Simulation summary

cubic Ti6In2N in #225 by PET-OMat-S (machine-learned potential) → Voigt–Reuss–Hill shear modulus 43.91 GPa, isotropic Young's modulus in the Voigt–Reuss–Hill (VRH) scheme 117.8 GPa, elastic stiffness coefficient c11 150.3 GPa, elastic stiffness coefficient c12 110.1 GPa, elastic stiffness coefficient c44 73.51 GPa, polycrystalline Poisson's ratio ν (Hill average) 0.341